DFT results

The band of the bend of OH bonded to In (mixed with the torsion of OH bonded to Si; the higher in wavenumber of 2 such; one mode per cell) at the reacting site after the step In-O-H* + HfCl4 → In-O-HfCl3* + HCl (earlier: InMe3 binds at O-H and loses Me as CH4, then H2O replaces the grafted group's Me with OH, releasing CH4 (twice)) on α-cristobalite SiO2(101) with 4.9 single silanols per nm² (1.6 nm² cell) was studied in rev-vdW-DF2 (remark: such values missed their lab check in r2SCAN+rVV10; the product may have lower forms), where its band position (harmonic approximation) equals 892 cm⁻¹.